First-principles data

Task: estimate the transition-state theory with Eckart tunneling on PBE0-D3(BJ)//ωB97X-D3(BJ) result for the gas-phase protolysis Pt(CH3)3Cp + CH3C(O)OH → Pt(CH3C(O)O)(CH3)2Cp + CH4 (remark: the same calculation in ωB97M-V missed its lab check on rates).
Answer: log₁₀ of the rate coefficient in cm³ molecule⁻¹ s⁻¹ at 100 °C in the high-pressure limit -31.0, log₁₀ of the rate coefficient in cm³ molecule⁻¹ s⁻¹ at 200 °C in the high-pressure limit -27.9, log₁₀ of the rate coefficient in cm³ molecule⁻¹ s⁻¹ at 300 °C in the high-pressure limit -25.8 and log₁₀ of the rate coefficient in cm³ molecule⁻¹ s⁻¹ at 400 °C in the high-pressure limit -24.2

Task: estimate the r2SCAN-D4//ωB97X-D3(BJ) result for the gas-phase protolysis Ti(CH3)2Cp2 + HI → Ti(CH3)Cp2I + CH4 (remark: the same calculation in ωB97M-V missed its lab check on activation energies).
Answer: ΔH_TS (298 K, singlet, step 1 of 2, vs. separated reactants) -10.3 kJ/mol

Q: What does HSE06 give for the complex formed by a missing O atom and a substitutional F impurity at the O site (v_O–F_O) in sapphire (Al2O3) (M_tot = 0 μ_B at q = +3, M_tot = 1 μ_B at q = +2, metastable state at q = +3) (remark: the pair isn't bound at some charges; such energies were too low in their lab check)?
A: The E_em for electron capture at q = +3 (vertical, if radiative) is 3.48 eV, the vertical electron photoionization energy of the defect in charge state +2 is 6.64 eV, the vertical transition energy for radiative hole capture, initial charge state +2 is 1.47 eV and the E_abs for hole photoemission to the valence band from q = +3 (vertical) is 4.63 eV.

Q: What does r2SCAN ΔSCF on r2SCAN+rVV10 geometries give for a C atom (bonded to 3 H and Al, and to Hf of the surface) of intact adsorbed AlMe3 on non-crystalline HfO2 carrying 6.7 fluorine atoms per nm² of surface (surface coverage 0.84 nm⁻²) (remark: not checked against measurements; one small patch, and a learned potential made the glass; the surface is metastable, as it has a lower form)?
A: The C 1s binding energy shift relative to C bonded to 3 H and Al in gas-phase trimethylaluminum is -0.28 eV, the ΔBE_initial(C 1s) vs. C bonded to 3 H and Al in AlMe3(g) is 1.14 eV and the final-state relaxation contribution to the C 1s BE shift with respect to the C atom bonded to 3 H and Al in the gas-phase trimethylaluminium molecule is -1.42 eV.

Q: What does harmonic transition-state theory on rev-vdW-DF2 give for the elementary step N2O* → N2* + O* on N(CH3)2-covered Mo(110) with 4.5 preadsorbed N(CH3)2 per nm² (surface cell area 1.12 nm²) (remark: this method missed its lab check on clean surfaces' barriers; the barrier may be far too high, as the path may not begin at the reactant's lowest pose; the barrier may be far too high, as the top wasn't joined to the reactant; any barrier to entering the layer is left out; no saddle, as the path falls straight to the products)?
A: The log10 of the reactive sticking probability at 300 °C, assuming no blocking by the layer is 0.0.

Task: estimate the PBEsol on r2SCAN+rVV10 geometries result for (001)-oriented polar orthorhombic Hf0.5Zr0.5O2 (space group Pca2_1) between short-circuited (0001)-oriented ruthenium electrodes (8 cation planes thick, ordered alloy, hcp Ru strained to fit the film, abrupt single-domain model, polarization counted from cubic fluorite, polarized from bottom to top, with one O moved from the film's outermost layer into the electrode at the bottom interface, one per 79 Å², neutral cell) (remark: the same calculation in r2SCAN+rVV10 missed its lab check; the electrode is strained by up to 5.9%).
Answer: energy to transfer that O atom into the electrode 3.85 eV

Q: What does ωB97M-V//ωB97X-D3(BJ) give for the product-side complex on the gas-phase ligand-exchange pathway from TaH2F3 + AlH3 to TaH3F2 + AlH2F (singlet state) (remark: not checked against measurements)?
A: The 298 K enthalpy referenced to the isolated reactants is -146.8 kJ/mol.

Task: estimate the RPBE//rev-vdW-DF2 result for atomic F adsorbed on Al/Cu-terminated η2-CuAl(001) (axes b < c < a) (remark: the same calculation in rev-vdW-DF2 missed its lab check).
Answer: binding energy to the surface (negative if bound) -5.40 eV and energy of formation from HF(g) and H2(g) -1.72 eV